crystal & space group & functional & result \\
\hline
orthorhombic Cs2KYAs2 & #72 & r2SCAN+rVV10 & magnitude of the K quadrupole coupling constant 4.40 MHz; highest nuclear quadrupole resonance frequency of potassium 2.26 MHz; Vzz(Y) -6.17 ×10²¹ V/m²; asymmetry parameter of the electric field gradient at Y 0.14; Vzz(As) 5.41 ×10²¹ V/m²; asymmetry parameter of the electric field gradient at As 0.02 \\
tetragonal SrCoRhSi2 & #119 & HSE06 & calculated band gap 0.00 eV \\
monoclinic Rb2Pr2USe6 & #12 & r2SCAN+rVV10 & Bader partial charge averaged over Rb sites 0.81 e; Bader partial charge averaged over Pr sites 1.89 e; Bader partial charge averaged over U sites 2.01 e; Bader partial charge averaged over Se sites -1.23 e \\
V3Co & Pm-3n & r2SCAN & ⟨V_Bader⟩(V) 11.0 Å^3; ⟨V_Bader⟩(Co) 16.1 Å^3 \\
monoclinic C14H11FN2O3 & #9 & r2SCAN+rVV10 & number of electrons in occupied 2p states per C atom 2.6; normalized first moment of the occupied C 2p projected density of states about the VBM -5.31 eV; number of electrons in occupied 1s states per H atom 0.6; normalized first moment of the occupied H 1s projected density of states about the VBM -5.95 eV; number of electrons in occupied 2p states per O atom 4.4; normalized first moment of the occupied O 2p projected density of states about the VBM -4.90 eV \\
tetragonal ordered Ba0.25Sr0.75S & #123 & r2SCAN+rVV10 shifted to the HSE06 gap & n(0) 2.08; optical dielectric constant 4.34; index of refraction at 589 nm 2.17; long-wavelength birefringence 0.001; double refraction for 589 nm light 0.001; Abbe number (νd) 17 \\
monoclinic SrBr2·2H2O & #12 & r2SCAN+rVV10 shifted to the HSE06 gap & threshold energy for direct absorption of 1 per micrometer 5.88 eV; calculated absorption onset relative to the band gap 0.15 eV; threshold energy for direct absorption of 10 per micrometer 6.73 eV; linear absorption coefficient (direct transitions, 589 nm) 0.00 per μm; η_max of an ideal 0.5 μm thick solar cell (direct transitions only) 0.0 % \\
hexagonal Ca2AuZn2P3 & #194 & r2SCAN & interband contribution to ε2 at 3 eV 16; interband contribution to ε2 at 5 eV 9.5 \\